Simulation summary

1. tetragonal TaGe2 [I4/mcm], element: Ta: r2SCAN+rVV10 main component V_zz of the tantalum EFG tensor -21.26 10²¹ V/m², EFG asymmetry parameter η at Ta 0.00, nuclear quadrupole coupling constant of tantalum-181 1629.67 MHz, highest tantalum-181 quadrupole resonance frequency 349.21 MHz